Calculated properties

We ran HSE06 on an O vacancy near the interface of amorphous HfO2 on amorphous Al2O3 (1.7 Å into the amorphous HfO2 from interface 2, at a site bonded to 1 Al + 2 Hf) (remark: one site in one model; includes a wider rearrangement of the stack; the carrier is trapped on other atoms nearby; not converged with the cell's size; a lower structure may be missing; this method missed its lab check) and found that its transition level above valence band of amorphous HfO2 (+2/+1) is 4.18 eV, its transition level below conduction band of amorphous HfO2 (+2/+1) is 1.38 eV, its transition level above valence band of amorphous Al2O3 (+2/+1) is 3.93 eV and its transition level below conduction band of amorphous Al2O3 (+2/+1) is 1.51 eV.

We ran r2SCAN on H interstitial near the amorphous HfO₂/amorphous SiO₂ interface (4.0 Å into the amorphous HfO2 from interface 2, bonded to 1 O at charge +1, bonded to 3 Hf at charge -1) (remark: one site in one model; a metastable level in HSE06; the H stays a proton, with its electrons on the stack's own atoms; not converged with the cell's size; its depth differs with its charge; the same calculation in HSE06 missed its lab check) and found that its transition level above valence band of amorphous HfO2 (0/-1) is 2.19 eV.